First-principles data

With HISS, we obtain for Sb incorporated on the Zn sublattice in wurtzite ZnO (net spin 0 μB at charge +3 and 1 μB at charge +2, in a metastable form at charge +3) (remark: one charge is never the lowest (negative U); from an extrapolated curve; such barriers missed their lab check, and real ones can be far lower) a classical capture barrier from the configuration-coordinate curves (electron capture at charge +3) of 0.13 eV, a Marcus capture barrier (electron capture at charge +3) of 0.06 eV and a Marcus capture barrier (hole capture at charge +2) of 0.19 eV.

With hybrid DFT (HSE06), we obtain for vacant O site near the boundary between SiO₂ and GaN(11̄00) (3.9 Å into the amorphous SiO2 from interface 1, at a site bonded to 2 Si) (remark: one site in one model; a metastable level; this method missed its lab check) a transition level above valence band of GaN (+2/+1) of 1.49 eV, a transition level below conduction band of GaN (+2/+1) of 1.72 eV, a transition level above valence band of amorphous SiO2 (+2/+1) of 2.51 eV, a transition level below conduction band of amorphous SiO2 (+2/+1) of 4.97 eV, a transition level above valence band of GaN (+1/0) of 0.37 eV and a transition level below conduction band of GaN (+1/0) of 2.84 eV.

Calculations on Sr incorporated on the Zr sublattice in baddeleyite (ZrO₂) (charge -1, spin 1/2, about C1 symmetry) with DD-PBE0 on HSE06 geometries (remark: this charge is never the stable one) yield a net spin on all the O atoms of 1.01 electrons, a net spin on all the Sr atoms of 0.02 electrons and a net spin on all the Zr atoms of -0.03 electrons.

Calculations on a near-interface As dangling bond with one As, one Ga and one In neighbour and S substituted on the As site, for Al₂O₃ on As-terminated In₀.₅Ga₀.₅As(001) (1.3 Å into the In0.5Ga0.5As from interface 2, the lower As-terminated (001) face of In0.5Ga0.5As against Al2O3) with hybrid DFT (HSE06) (remark: one site in one model) yield a net spin moment (charge state 0) of 0.00 μB, a length of the S atom's shortest bond, to As (charge state 0) of 2.326 Å and an intrinsic atomic orbital (IAO) charge of the S atom (charge state 0) of -0.21 e.

Calculations on an N atom (bonded to H and 2 Si, and to Si of the surface) of intact adsorbed SiMe3(NHSiMe3) on bare Si₀.₅Ge₀.₅(100) in the p(2×2) buckled-dimer reconstruction (coverage 0.82 per nm²) with PBEsol ΔSCF on r2SCAN+rVV10 geometries (remark: not checked against measurements; one random arrangement of the alloy) yield a core-level N 1s binding-energy shift (relative to N bonded to H and 2 Si in gaseous SiMe3(NHSiMe3)) of 1.21 eV.

Calculations on a surface Hf atom (bonded to 5 O, and to F of the adsorbate; 0.8 Å below the adsorbate-free surface's top heavy atom) beside reacted F2 (split into 2 × F (on Hf)) on bare monoclinic HfO2(001) (coverage 0.95 per nm²) with PBEsol ΔSCF on r2SCAN+rVV10 geometries (remark: its lab check passed, but had no case like this; the surface is metastable, as it has a lower form; other products may be lower; less sure for a transition metal in a compound) yield a core-level Hf 4f7/2 binding-energy shift (relative to the substrate's own line) of -0.02 eV.

With rev-vdW-DF2, we obtain for Al(CH₃)₃ on Al-precovered (17.2 nm⁻²), Al-terminated Al₃Ta(110) (1.4 nm² cell) (remark: this method missed its lab check on clean surfaces; an adsorbed state may be short-lived; it binds differently on the clean surface) a change in adsorption energy from the clean surface (positive if weaker) of 0.46 eV.

Calculations on Al(C₂H₅)₂F(ads) → Al(C₂H₅)₂(ads) + F(ads) on Al-terminated D023-ZrAl₃(110) with r2SCAN+rVV10//rev-vdW-DF2 (remark: the same calculation in rev-vdW-DF2 missed its lab check; a reactant or product has no intact minimum) yield an activation barrier from the adsorbed reactant of 0.52 eV and an energy of the transition state relative to the gas-phase reactant of -1.43 eV.

With r2SCAN+rVV10, we obtain for a shorted capacitor of polar (Pca21) HfO2 (001) between W(110) electrodes (8 cation planes thick, bcc W strained to fit the film, abrupt single-domain model, polarization counted from cubic fluorite, with 1/2 O removed for each outermost cation at its top interface, polarized toward the top interface) (remark: the same calculation in HSE06 missed its lab check) an electron barrier (interface that the polarization points away from) of 1.74 eV, an electron barrier (interface that the polarization points toward) of 1.49 eV, a hole barrier (interface that the polarization points away from) of 3.22 eV and a hole barrier (interface that the polarization points toward) of 3.46 eV.

With DD-PBE0, we obtain for V_O + H, one H captured by an O vacancy, in amorphous InGaSnZnO (In:Ga:Sn:Zn = 2:1:1:2) (remark: a learned potential made the glass; not checked against measurements; some of its traps are shallow in r2SCAN, and may ionise in a larger cell; at some sites another trap is over 1 eV lower) a standard deviation over sites of the transition level (+1/-1) of 0.30 eV and a standard deviation over sites of the transition level (+1/-1, after any downhill hop at each charge) of 0.32 eV.

With hybrid DFT (HSE06), we obtain for Cu at an interstitial site in Al₂SbAs in P4̄m2 (an ordered alloy) a distance from the Cu atom to its nearest neighbour, As (charge +1) of 2.47 Å.

Calculations on the gas-phase dissociative ionization e⁻ + WCl5(OSiMe3) → WCl4(OSiMe3) + Cl⁺ + 2 e⁻ with r2SCAN-D4//ωB97X-D3(BJ) (remark: not checked against measurements) yield a thermochemical threshold energy at 0 K of 15.60 eV.

Calculations on B on Al's site next to Mg on Al's site in wurtzite AlN in P63mc (charge +1, Cs symmetry, local vibrational mode: the highest of 2, mainly a stretch of N-B) with DFT (r2SCAN) yield a harmonic wavenumber of 1050 cm-1, a harmonic wavenumber (¹⁰B in place of ¹¹B at the defect's B) of 1083 cm-1 and a harmonic wavenumber (¹⁵N in place of ¹⁴N at an N 1.48 Å from the defect's B) of 1040 cm-1.

Calculations on La incorporated on the Hf sublattice next to Y incorporated on the Hf sublattice in HfSiO₄ in I4₁/amd (charge 0, spin 1, about C1 symmetry, nucleus: O with 1 Si at 1.66 Å and 2 Hf at 2.18 to 2.29 Å, 2.26 Å from the atom with the most spin) with DD-PBE0 on HSE06 geometries (remark: the defect's images may have set the spin's place) yield an isotropic ¹⁷O hyperfine coupling a of -26.7 MHz, an axial ¹⁷O hyperfine coupling b (A∥ = a + 2b) of -27.3 MHz, a quadrupole coupling eQVzz/h of ¹⁷O of 4.02 MHz and a net spin on the atom (in its Voronoi cell) of 0.324 electrons.

With ωB97M-V/SMD//B3LYP-D4, we obtain for the second transition state in the aqueous cleavage of the Hf-O bond of Hf(OH)3-OAl(OH)2(H2O) (a cluster model of doped or mixed HfO2) by H3PO4 (3 further explicit waters, etchant at 1 mol/L, a path on which the metal first binds the new group; at this point: Hf-O breaks) a Hf-O Wiberg bond order (bond to the leaving group) of 0.09, an intrinsic atomic orbital charge on the central Hf of 1.75 e and an intrinsic atomic orbital charge on the leaving O of -0.91 e.

Calculations on the reaction Al* + 3 HCl(g) + 2 CH3CN(g) → Al vacancy holding 3 H + AlCl3(CH3CN)2(g) at a top Al atom (originally bonded to 3 O) on clean α-Al₂O₃(0001) surface (1.37 nm² cell) with ωB97M-V//r2SCAN+rVV10 (remark: not checked against measurements) yield an overall reaction energy per atom removed of -2.86 eV.